[r²SCAN+D4] ordered SrTe0.25Se0.75 (space group No. 166): static dielectric constant κ = 10.4
[r²SCAN+D3(BJ)-ATM] AlN (space group Fm-3m), -3.6% biaxial strain in the (001) plane: static dielectric constant κ = 19.8; vs measured: unstrained AlN (P63mc): static permittivity 8.7 (at 10 GHz)
[PBEsol] MgSiPAs (space group I212121) (remark: doubtful): static dielectric constant κ = 12.0
[r2SCAN] sodium calcium cobalt hydride (NaCaCoH6) (space group No. 216): static dielectric constant κ = 8.3
[r²SCAN+D3(BJ)] SiCN2 (space group No. 31): static dielectric constant κ = 7.8
[PBEsol] rubidium yttrium thallium selenide (RbY2TlSe4) (space group No. 187): static dielectric constant κ = 15.2
[PBEsol] bismuth scandium aluminum oxide (Bi2ScAlO6) (space group No. 146), -0.75% biaxial strain in the (0001) plane: static dielectric constant κ = 44.7
[PBEsol] Zn3Si2GeP6 (space group No. 5) (remark: doubtful): static dielectric constant κ = 13.3
[r2SCAN] cubic calcium hexafluorozirconate (space group No. 225), +2.4% biaxial strain in the (001) plane: static dielectric constant κ = 5.7
[r2SCAN] cesium sodium silver fluoride (Cs2Na3AgF6) (space group No. 5): static dielectric constant κ = 6.7
[PBEsol] CsYO2 (space group R-3m): static dielectric constant κ = 19.2
[PBEsol] InAl4P3As2 (space group No. 44): static dielectric constant κ = 11.5
[PBEsol] Cs3TeO4F (space group No. 215): static dielectric constant κ = 8.6
[r2SCAN] Ga4AlBN6 (space group R3), -1% uniaxial strain along [0001]: static dielectric constant κ = 9.9
[PBEsol] Mg4SO3 (space group No. 38): static dielectric constant κ = 7.1
[PBEsol] K2TiTeO6 (space group No. 225): static dielectric constant κ = 37.2
[PBEsol] SrMgPO4F (space group No. 15), on the lattice of CaMgPO4F: static dielectric constant κ = 11.0
[r2SCAN] Zr3TiO8 (space group P-43m), -0.8% biaxial strain in the (001) plane: static dielectric constant κ = 29.0
[PBEsol] Cs2K2NaLi3Te4 (space group No. 42): static dielectric constant κ = 9.7
[LDA] TiHf2O6 (space group P-31m): static dielectric constant κ = 69.8
[PBEsol] calcium scandium oxide (Ca2Sc2O5) (space group No. 12): static dielectric constant κ = 16.6
[PBEsol] BaSrBiTaO6 (space group R3) (remark: doubtful: two programs disagree under PBEsol): static dielectric constant κ = 59.9
[SOGGA] K5PS (space group No. 123) (remark: doubtful): static dielectric constant κ = 15.7
[r2SCAN] mercury tin fluoride (HgSnF6) (space group No. 148), on the lattice of HgPbF6: static dielectric constant κ = 6.9